DFT results

K2O5S2 (P21/m) by r²SCAN → elastic constant (C11) 42.0 GPa, elastic constant (C12) 25.4 GPa, elastic constant (C13) 13.2 GPa, elastic constant (C22) 46.6 GPa, elastic constant (C23) 12.1 GPa, elastic constant (C33) 33.1 GPa
Co3S2Sn2 (R-3m) by r²SCAN → elastic constant (C11) 184 GPa, elastic constant (C12) 79.0 GPa, elastic constant (C13) 66.1 GPa, elastic constant (C33) 226 GPa, elastic constant (C44) 71.9 GPa, elastic constant (C14) -8.8 GPa
LaMn2As2 (I4/mmm) by r²SCAN → nearest neighbours (Mn–As) 2.53 Å, nearest neighbours (La–As) 3.27 Å
Ba2Zr2O5 (Imma) by r²SCAN (remark: metallic, and in good metals electrons carry most of the heat) → bulk over shear modulus 1.55, longitudinal sound speed 6.15 km/s, transverse sound speed 3.62 km/s, mean sound speed 4.01 km/s, Debye temperature 468 K, minimum lattice thermal conductivity 1.1 W/(m K)
Ba2IrO6Sc (Fm-3m) by r²SCAN → electrons per atom (filled shells, Ba 5p) 5.9, band centre from the Fermi level (filled shells, Ba 5p) -11.71 eV, electrons per atom (filled shells, Sc 3d) 1.3, band centre from the Fermi level (filled shells, Sc 3d) -3.95 eV, electrons per atom (filled shells, Ir 5d) 6.4, band centre from the Fermi level (filled shells, Ir 5d) -4.66 eV
Ta5VMn4 (P4/mmm) by r²SCAN → states at the Fermi level 0.41 per eV per atom
Ce2CuKSe4 (Cmcm) by r2SCAN+rVV10 → magnetic moment 0.00 μB/atom
Hf2ZrNiPd3As4 (Pm) by r²SCAN (remark: metallic, and in good metals electrons carry most of the heat) → bulk over shear modulus 2.36, longitudinal sound speed 4.71 km/s, transverse sound speed 2.45 km/s, mean sound speed 2.74 km/s, Debye temperature 314 K, minimum lattice thermal conductivity 0.79 W/(m K)